Formula; Case; Theory; Remark; Length of the shortest adsorbate-to-surface N-Ta bond [Å]; Minimum N_ads–N_surf bond length [Å]
atomic N adsorbed on θ-TaN(0001), with a full layer of NH in the places of the next N; at an adsorbate coverage of 1.12 per square nanometre; r2SCAN+rVV10; "an idealized termination; a bond of the surface opens"; 2.09; 1.31